Formula	Space group	Case	Functional	Remark	Electron affinity [eV]
In6TeSe3S2	-	isolated sheet	DFT-LDA	doubtful	4.8
WSe2	-	isolated sheet	GGA-PBE	-	3.4
SnSi3	P3m1	(11-20) surface, 6.0 Å film, hydrogen-capped	GGA-PBEsol	-	3.1
Sb2Te3	-	neutral Te monovacancy (V_{Te}) (6-fold site) in a sheet, 35-atom simulation cell	HSE	doubtful: the step to a band edge, which was taken from another method's bands, may not hold here	4.3